formula	case	theory	remark	lower bound on log10(r$_{uptake}$ on Mo(110) / r$_{uptake}$ on Si$_3$N$_4$) at 350 °C	upper limit of the log10 uptake-rate ratio Mo(110)/Si$_3$N$_4$ at 350 °C
clean Mo(110) vs. a-Si$_3$N$_4$ bearing 4.3 NH$_2$/nm² and 4.3 NH/nm²	initial uptake of bis(tert-butylimido)bis(dimethylamido)molybdenum after the inhibitor acetylacetone (enol) (100 Pa; a layer with a one-molecule gap in each cell wherever it stays), P$_{prec}$ = 10 Pa	transition-state theory on optB88-vdW//r2SCAN+rVV10 (no better than guessing on published processes)	r2SCAN+rVV10 missed its lab check on sticking probabilities; first steps on ideal surfaces, not a film's selectivity; one patch of a glass that a learned potential made; the limits are for a further step that takes 1 s or no time; the slab has a lower form; this approach missed its lab check on selectivity; uptake on Mo(110) may be too low	8.0	10.0